Simulation summary

ZrHfO4 [Cmmm] by PBE -> hole mass (harmonic mean over directions) 2.041 m_e
SnZnS2 [R3m], on the lattice of SnZnSe2 by rev-vdW-DF2 -> mean electron mass 0.41 m_e
NiTe [R-3m] by PBE+D3(BJ) -> density 8.071 g/cm³, mean distance to the nearest neighbour 2.468 Å, lattice constant a 3.797 Å, lattice constant c 18.41 Å, mean distance from the Ni site to its 6 nearest neighbours 2.468 Å; vs experimental value: NiTe (imgreite, P63/mmc): density = 8.47 g/cm³ (calculated from X-ray cell)
Co2AgPd [P-6m2], -0.8% uniaxial strain along [1-100] by PBE -> net moment 1.0 μB/atom
SrCeO3 [P3m1], -3% biaxial strain in the (0001) plane by PBE+U -> calculated smallest direct gap 2.356 eV
Mg10TlGa [C2], -4.5% biaxial strain in the (001) plane by PBE -> longest distance from Ga to its first shell of neighbours 3.314 Å, strain normal to the (001) plane 6.420 %
ZrGeO4 [P-4m2], at 12 GPa by PBEsol -> mean electron mass 0.27 m_e
GaAl4N5 [R3m] by HSE06 -> calculated band gap 4.1 eV